DFT results

BaAs2O6 (C2/c); PBEsol; cell volume per atom: 14 Å3/atom